[hybrid DFT (HSE06)] HfO2 (space group Pca21), Mg on Hf's site next to Ti on Hf's site, charge -1, spin 1/2, about C1 symmetry (remark: this charge is never the stable one; the electron may be partly the host's own): total net spin on hafnium atoms = -0.03 electrons, total net spin on magnesium atoms = -0.01 electrons, total net spin on oxygen atoms = 1.03 electrons, total net spin on titanium atoms = 0.00 electrons